At the r2SCAN with HSE06 band edges level, YRh on 4H-SiC(0001) (remark: this method failed its lab check) shows an electron barrier height of 1.25 eV and a hole barrier height of 1.89 eV. According to r2SCAN meta-GGA, largely disordered AlHf/ZrO2, with 4.5 O/nm² at the interface (remark: a learned potential made the glass; this method failed its lab check) has an effective work function (EWF) of 3.514 eV. According to r2SCAN+rVV10, cubic Laves phase MgCu2 (110) on an orthorhombic BeSiN2 (010) substrate has a minimum interfacial distance of 1.89 Å and an interface dipole (ID) of -0.56 eV. According to r2SCAN+rVV10, Fm-3m CaF2(110) on R-3m CaCN2(01-12) has a work of separation of 1.15 J m-2, a minimum interfacial distance of 2.42 Å and an interface dipole (ID) of -1.31 eV.